otherwise clean GaN(10-10), band of the bend of GaH bonded to three N (mixed with the skeletal bend at NH bonded to three Ga; one mode per cell) at the reacting site before the step H* + H* → H2(g) (at two bonded surface atoms (Ga-H and N-H)), 1.3 nm² cell / DFT-PBEsol (remark: not checked against measurements) / out-of-plane IR intensity per cell 5.2 km/mol
H-containing amorphous SiBCN (8 at.% H, simulated as Si28B24N54C8H10), reaction B-C + H2 → B-H + H-C of one molecule with one B-C bond, at one 1.55 Å bond picked as typical, with the attacked B bonded to 2 N and 1 C, and the leaving C to 2 B and 2 Si at angles of 99°, 111° and 118° to the bond, with the molecule beside it, before it reacts / r²SCAN+rVV10 (remark: the glass is a bond-switching model) / partial charge of the attacked boron from Bader analysis 2.18 e / atoms-in-molecules (AIM) net charge of the leaving carbon -2.74 e / partial charge (Bader) on the attacking H of the molecule -0.02 e / Bader effective charge of the H atom that undergoes transfer 0.00 e
H-Si(100)(2×1) with one Si-H bond on each dimer atom, recoil ejection of H from the surface, kick 25° from the outward normal at a random open azimuth to the H atom, which has 1 H-Si bond to the surface and is outermost, 1.18 nm² cell at 0 K / HSE06 on r²SCAN geometries (remark: the same calculation in r2SCAN missed its lab check on differences between elements' cohesive energies) / unrelaxed binding energy of H (cost of removal as a neutral atom, all atoms fixed) 3.49 eV
planar-constrained hexagonal h-AlN with 4.17% of the cations replaced by Sc, fully relaxed, single Al46Sc2N48 SQS / DFT-r2SCAN / unit-cell edge length a 3.311 Å / lattice constant c 4.157 Å
hydroxylated monoclinic ZrO2(-111), with 4.5 bridging OH per nm², surface O atom (bonded to 3 Zr, and to B of the adsorbate; 0.8 Å below the adsorbate-free surface's top heavy atom) beside reacted B2H6 (rearranged), coverage 0.75 per nm² / r²SCAN+rVV10 (remark: other products may be lower) / d_min(O–Zr) 2.30 Å / largest bond length d(O–Zr) 2.35 Å / length of the O-B bond to the adsorbed species 1.46 Å
O vacancy near an interface of the HfO2/SiO2/Si(001) stack, 0.5 Å into the amorphous SiO2 from interface 2, the first interface of SiO2 with HfO2, at a site bonded to 2 Hf + 1 Si / DFT-r2SCAN (remark: one site in one model; the defect moves or rebonds away from this site; the same calculation in HSE06 missed its lab check) / +2/0 CTL with respect to the VBM of Si 0.67 eV
dehydrated amorphous SiO2 surface exposing strained silicon atoms and bearing 1.4 free OH groups per square nanometer, Ta atom (bonded to 5 Cl, and to O of the surface) of intact adsorbed TaCl5, adsorbed at a surface density of 0.69 × 10¹⁴ per cm² / r²SCAN ΔSCF on r²SCAN+rVV10 geometries (remark: not checked against measurements; one small patch, and a learned potential made the glass; the surface is metastable, as it has a lower form; at best metastable, as a reacted form is lower; a bond of the surface opens; less sure for a transition metal in a compound) / Ta 4f7/2 core-level shift with respect to Ta bound to 5 Cl atoms in gaseous TaCl5 -2.32 eV / Ta 4f7/2 BE shift, initial-state part (reference: Ta bonded to 5 Cl in gas-phase TaCl5) -1.50 eV / final-state component ΔE_final of the Ta 4f7/2 shift from Ta bonded to 5 Cl in TaCl5 gas -0.82 eV
bare Cu(111), etch step NF3(g) → F (on 3 Cu) + NF2 (on 1 Cu) (NF3 breaking its N-F bond), 0.88 nm² cell / RPBE//r²SCAN+rVV10 (remark: not checked against measurements; a structure isn't fully relaxed) / energy barrier from the adsorbed state 0.52 eV / energy of the TS referenced to the separated reactants 0.80 eV / reverse reaction barrier 1.51 eV / largest cumulative energy rise between any state and a later one on the reaction pathway 0.80 eV
Al (Fm-3m, cubic), (111) cleavage with S replacing Al atoms at the fracture plane, Γ_S = 3.63 nm⁻² (1 per 4 primitive 2D cells), cell charge q = 0, cleaved between atomic planes spaced by 2.30 Å / DFT-r2SCAN (remark: not checked against measurements) / change in work of separation per S solute atom vs. the undoped crystal, without surface relaxation -1.08 eV / ideal cleavage strength (rigid separation) 8.49 GPa / relative change in peak traction with respect to the pure crystal -37.6 %
amorphous MoO3 slab with a surface OH density of 4.1 per nm², modeling the native oxide on molybdenum, reaction HfCp2Me2 → HfC12H16* (in which its Hf-C bond parts; HfCp2Me2 = bis(cyclopentadienyl)dimethylhafnium), 1.46 nm² periodic slab model / HSE06-D3(BJ)//r²SCAN+rVV10 (remark: not checked against measurements; one patch of a glass that a learned potential made) / energy change of reaction from isolated reactants to adsorbed products -3.88 eV
the second transition state in the aqueous cleavage of the Si-N bond of Si(OH)3-NHSiF3 (a cluster model of silicon nitride) by HF2⁻, 3 further explicit waters, etchant at 1 mol/L, associative path; at this point: 2 H transfers / B3LYP-D4/C-PCM / Si–N_LG distance (LG: leaving group) 1.745 Å / magnitude of the imaginary vibrational frequency 324 cm^-1
bare Au(111), ordered monolayer of the thiol C7H8S (R-SH → RS* + ½ H2, R = benzyl) / BEEF-vdW on rev-vdW-DF2 geometries (remark: this kind of calculation missed its lab check; without the metal adatoms that real thiolates bind; without the herringbone reconstruction) / molecular areal density of lowest energy per molecule (candidates 3.43, 3.92 and 4.58) 4.58 molecules/nm²
reaction Mo(N(CH3)2)2* + O* → Mo(CH3NCH2)(N(CH3)2)* + OH* on Mo(110) / optB88-vdW//rev-vdW-DF2 (remark: this method puts whole depositions too far uphill) / reaction energy E_rxn, non-interacting separate adsorbates 0.48 eV
gas-phase dissociative ionization e⁻ + ZrCp(NH2)2 → Zr(NH2)2⁺ + Cp + 2 e⁻ / PBE0-D3(BJ)//ωB97X-D3(BJ) (remark: not checked against measurements) / thermodynamic threshold energy at 0 K 10.46 eV
Al at the Ru(0001)/TiN(111) coincidence interface with Ti-terminated TiN, 1 solute per 1.01 nm², 16:13 surface unit cell match, twist angle 13.9°, TiN strain 0.3% and 0.3% / DFT-r2SCAN (remark: not checked against measurements; an idealized interface, with no sites tried inside the TiN; the conductor would break within itself first) / ΔE_seg (free surface) for a solute moving from a bulk Ru substitutional site onto the TiN fracture surface, negative if bound 0.72 eV
reaction Ni(tmeda)Cl2* → NiCl2* + tmeda* on Al/Ni-terminated NiAl(110), tmeda: tetramethylethylenediamine / r²SCAN+rVV10//rev-vdW-DF2 (remark: this method puts whole depositions too far uphill; may be bound too weakly, as this method favours another spin) / reaction energy E_rxn, non-interacting separate adsorbates -0.40 eV
gas-phase reaction NbCl4(NCO) → NbCl4 + NCO / CCSD(T)//PBE0-D3(BJ) (remark: not checked against measurements) / bond dissociation enthalpy, ΔH_298 305.0 kJ/mol
gas-phase dissociation W(tBu)F5⁻ → WF5⁻ + tBu / ωB97M-V//ωB97X-D3(BJ) (remark: not checked against measurements) / dissociation energy at 0 K 2.22 eV
the gas-phase reaction WCl6 + H2O → WCl5(OH) + HCl / transition-state theory on r²SCAN-D4//PBE0-D3(BJ) (remark: not checked against measurements; the barrier from the reactants' complex may be much higher) / lg(k′/s⁻¹) at 200 °C and 100 Pa coreactant partial pressure, pseudo-first-order -5.5 / lg(k′/s⁻¹) at 300 °C and 100 Pa coreactant partial pressure, pseudo-first-order -4.0 / lg(k′/s⁻¹) at 400 °C and 100 Pa coreactant partial pressure, pseudo-first-order -2.8
amorphous InGaZnO4 cooled from the melt at 270 K/ps, O atom (bonded to 3 In at 2.05 to 2.10 Å), pristine structure from quench run 1 / DFT-r2SCAN (remark: such values missed their lab check; a learned potential made the glass) / ¹⁷O quadrupolar coupling constant C_Q 4.12 MHz / EFG tensor asymmetry 0.77
β-Si3N4(0001) with 6.0 × 10¹⁴ NH2/cm² and 6.0 × 10¹⁴ NH/cm², etch step (*N)2(*NH)SiBr + H2O(g) → (*N)2SiBr(OH)···*NH2 (H2O adding across the Si-N back bond (to *NH)), lateral cell size: 1.50 nm² / HSE06-D3(BJ)//r²SCAN+rVV10 (remark: r2SCAN+rVV10 missed its lab check on barriers; a lower path may exist; other bonds change too; the product isn't quite the equation's) / E_a,rev 2.73 eV
aqueous-phase breaking of the Ge-Cl bond of Ge(OH)3-Cl by the F⁻ ion, 3 added explicit waters, c(etchant) = 1 mol/L, along the associative path / r²SCAN-D4/SMD//B3LYP-D4 (remark: this method missed its lab check) / free energy of the pre-reaction complex with respect to the isolated reactants at 25 °C 0.0 kJ/mol / ΔG_TS1 relative to the sum of the isolated reactants (Ge–F bond making, T = 25 °C) 14.1 kJ/mol / relative Gibbs energy of the intermediate adduct (25 °C, separated reactants taken as zero) -20.9 kJ/mol / G_rel(TS2) at 25 °C (Ge–Cl bond rupture, isolated reactants = 0) -12.4 kJ/mol / ΔG(separated reactants → product complex) at 25 °C -25.7 kJ/mol
Si2Cl6 adsorbed on Si-terminated hexagonal MoSi2(10-11) / r²SCAN+rVV10//rev-vdW-DF2 (remark: the same calculation in rev-vdW-DF2 missed its lab check on binding energies) / ΔG_ads (harmonic approximation, 200 °C, 10 Pa) 0.74 eV / ΔG_ads (harmonic approximation, 300 °C, 10 Pa) 1.00 eV / ΔG_ads (harmonic approximation, 400 °C, 10 Pa) 1.25 eV
neutral K atom interacting with a second neutral K atom in vacuum, different orbitals for different spins, lowest state found / scalar-relativistic CCSD(T) (remark: unlike r2SCAN's) / number of spin-up minus spin-down electrons with the atoms 0.2 Å apart 4 / number of spin-up minus spin-down electrons with the atoms 0.25 Å apart 0.00
second intermediate species in hydrolytic Si–N bond scission aided by H3PO4 in Si(NH2)(OH)2-N(SiH3)2 (a molecular model of silicon nitride) in aqueous medium, 3 further explicit waters, etchant at 1 mol/L, associative path; at this point: adduct / B3LYP-D4/C-PCM / Si–N_LG distance (LG: leaving group) 1.759 Å
a-Ta2O5 (4.7 OH/nm²), reaction [C6H6N]* + MoCl5 → Cl* + [C6H6N]MoCl4 at a full inhibitor layer of aniline (bound by aniline + OH* → C6H6N* + H2O; 3.9 per nm²), less one molecule per cell,, 10 Pa gas pressure, 1.27 nm² cell / transition-state theory on r²SCAN+rVV10 (remark: not checked against measurements; an unconfirmed saddle; one patch of a glass that a learned potential made; the adsorbed precursor is ionized, so this holds only at about one per cell; the slab has a lower form; with estimated vibrations) / Arrhenius activation energy of the reaction from the adsorbed state at 400 °C 0.45 eV / log10 of the attempt frequency for reaction from the adsorbed state in s⁻¹ at 400 °C 12.0 / log10 of the forward rate constant from the adsorbed state (s⁻¹) at 400 °C 8.6
bixbyite In2O3, (O_i + O_i) complex, charge 0, atom: O with 1 O at 1.49 Å and 3 In at 2.13 to 2.22 Å, bonded to the defect's own O / PBEsol ΔSCF on r²SCAN geometries (remark: such values missed their lab check) / ΔE_B(O 1s) relative to the perfect crystal 2.07 eV
N2 adsorbate on Al3Ta(110), Al-terminated / rev-vdW-DF2 / adsorption zero-point energy difference, adsorbed minus free state 0.03 eV / adsorbate net charge from Bader charge analysis -2.76 e / work-function difference between the surface with and without the adsorbate, one adsorbate per 1.4 nm² 0.08 eV / highest harmonic vibrational frequency of the adsorbate 720 cm^-1
amorphous phase of In-Ga-Zn-O with 1:3:6 cation stoichiometry, O atom (bonded to 1 Ga and 2 Zn; to 1 Ga and 3 Zn without the defect; 3.91 Å from the defect) at interstitial H (charge +1; as a hydroxyl; nearest metals Ga at 2.4 Å, In at 2.6 Å, In at 2.6 Å, Zn at 2.7 Å and Zn at 2.9 Å) / HSE06 on r²SCAN geometries (remark: such values missed their lab check; a learned potential made the glass) / ¹⁷O quadrupolar coupling constant C_Q 5.15 MHz
single Mg atom on suspended monolayer h-BN with a six-atom nanopore (one ring missing), 6 rim atoms each saturated by one H / r²SCAN+rVV10 (remark: this method missed its lab check) / binding energy at the most stable site, relative to the free atom (positive = bound) 0.16 eV / E_TS (through-sheet penetration, free atom = 0) 1.74 eV / energy change on moving one Mg atom from the bulk to its most stable site 1.65 eV / energy of the penetration transition state referenced to bulk Mg 3.55 eV / energy at the most stable site relative to an adatom on the pristine sheet -0.02 eV / energy of the penetration transition state referenced to the adatom on the pristine sheet 1.88 eV
amorphous phase of In-Ga-Zn-O with 1:2:1 cation stoichiometry, O atom (neighbours Ga at 1.79 Å (which has 3 O), Ga at 1.84 Å (4 O), Ga at 2.01 Å (5 O); 2.57 Å from the defect) at an O vacancy (charge +1; the missing O was bonded to 2 Ga and 1 Zn; nearest metals Ga at 1.9 Å, Zn at 1.9 Å, Ga at 1.9 Å, Ga at 3.1 Å and Ga at 3.3 Å) / HSE06 on r²SCAN geometries (remark: a learned potential made the glass; the structure isn't a minimum in HSE06; this form is never the stable one in HSE06) / site-projected s spin magnetisation (PAW sphere) 0.004 electrons / p spin population ρ_p inside the atom's PAW sphere 0.059 electrons
fluorinated (-111) face of monoclinic-phase HfO2 carrying 18.3 fluorine atoms per square nanometer, Si atom (bonded to 2 N and 2 C) of intact adsorbed SiMe2(NMe2)2, adsorbed at a surface density of 0.76 × 10¹⁴ per cm² / HSE06 ΔSCF on r²SCAN+rVV10 geometries (remark: its lab check passed, but had no case like this; the surface is metastable, as it has a lower form; a bond of the surface opens) / Si 2p3/2 BE (vs. E_vac of the adsorbate-free surface, one-point calibration to experiment) 109.05 eV